formula	space group	case	theory	calculated largest spacing between adjacent energy levels near the Fermi level [eV]	calculated energy gap between occupied and unoccupied states [eV]
Ba$_{2}$Cd$_{2}$Sb$_{3}$	C2/m, #12	neutral $\mathrm{V_{Ba}}$ (6-fold site), periodic cell with 28 atoms	HSE06 hybrid DFT	0.338	0.000